First-principles data

PBEsol gives the (101) surface plane of Sr2PdGa10 intermetallic (I4/mmm, tetragonal) (d_slab = 8.6 Å) a surface energy γ of 0.93 J m⁻².
PBEsol predicts that a neutral missing sulfur atom (5-fold site) in pentlandite-type FeCo8S8 (34-atom supercell) has a mean radial shift ⟨Δr⟩ of the defect's first neighbours (negative if inward) of 0.021 Å and a largest displacement of a host atom of 0.135 Å.
PBEsol gives strontium rhodium phosphide (SrRh2P2) (I4/mmm, tetragonal) an average DOS within approximately ±0.4 eV of the Fermi level of 0.641 states/eV per atom.
r2SCAN predicts that a neutral missing tin atom (site 2 of 3) in Ca2IrSn8 intermetallic (P4/mmm, tetragonal) (33-atom host supercell, chemical potentials taken from the elemental phases) has a formation enthalpy of 0.51 eV.
vdW-DF-cx predicts that the (100) surface of TiNiGeSi (Pmn21) (5.8 Å film) (remark: doubtful: it includes the strain energy of another functional's geometry) has a surface energy γ of 1.58 J m⁻².
PBEsol predicts that the (11-20) surface of Co3AgCu2 (P3m1) (5.1 Å film) has a calculated E_gap of 0.00 eV.
r2SCAN+SOC predicts that a substitutional hafnium impurity at the zirconium site in ZrAgCu intermetallic (P-6m2, hexagonal) (1 out of 12) (remark: doubtful: it includes the strain energy of another functional's geometry) has a substitution energy of 0.22 eV.
LDA predicts that the (110) surface of NiAlS2 (I-42d) (3.7 Å film) has an electron work function of 5.26 eV.
LDA gives a neutral missing arsenic atom (site 1 of 5) in As10Te3 (R-3m, rhombohedral) (52-atom supercell, As-rich conditions) (remark: doubtful: it includes the strain energy of another functional's geometry) a formation enthalpy of 1.44 eV.
SevenNet-l3i5 (machine-learned potential) predicts that Sc4FeTe (C2/c) has a heat of formation of -0.55 eV/atom.
rev-vdW-DF2 gives HfZrS2Te2 (C2/m, monoclinic) a V/N of 25.7 Å³ per atom.
HSE06 predicts that palladium nickel phosphide (PdNi2P) (Cmcm, orthorhombic) has an average DOS within approximately ±0.2 eV of the Fermi level of 0.313 states/eV per atom.
rVV10 predicts that a sheet of MnSnSe4 (P2/m) (1 layer) has an electron work function of 5.68 eV.
PET-OMat-S+D3(BJ) (machine-learned potential) gives neutral indium on the antimony site in In3GaAs3Sb (P1, triclinic) (32-atom host supercell, chemical potentials taken from the elemental phases) a formation enthalpy of 1.24 eV.
r2SCAN+D4 gives In2Ga2Se5Te (Cm, monoclinic) a conduction-band effective mass of 0.14 m0.
HSE06 predicts that the (100) surface of CrP2 (C2/m) (7.1 Å film) has an electron work function of 4.65 eV.
r2SCAN gives the (110) surface plane of Mg4RhNi intermetallic (P4/mmm, tetragonal) (d_slab = 6.6 Å) a surface energy γ of 1.32 J m⁻².
PBEsol gives a substitutional aluminum impurity at the germanium site in tin platinum germanide (SnPtGe) (F-43m, cubic) (1 out of 8) (remark: doubtful) a substitution energy of -0.89 eV.
PBEsol predicts that a neutral Cu-on-Si antisite in Cu2SiTe3 (Cm) (30-atom cell, from the pure elements) has a formation enthalpy of -0.04 eV.
HSE06 gives yttrium scandium nitride (YSc5N6) (P2/m, monoclinic) a calculated E_gap of 0.86 eV.
optPBE-vdW predicts that YLu2Sc3Pd6 (Immm) has a V/N of 19.6 Å³ per atom.
EAM (force field) predicts that ZrPtPd2 (Cmcm) has a wavenumber of the lowest-lying optical phonon at the Brillouin zone centre (negative if imaginary) of 32.03 cm⁻¹.
r2SCAN gives YNi2Ga intermetallic (P63/mmc, hexagonal) a calculated E_gap of 0.00 eV.
r2SCAN gives a substitutional zinc impurity at the magnesium site in Ba2MgAu intermetallic (R3m, rhombohedral) (1 out of 7) an average DOS within approximately ±0.4 eV of the Fermi level of 0.929 states/eV per atom.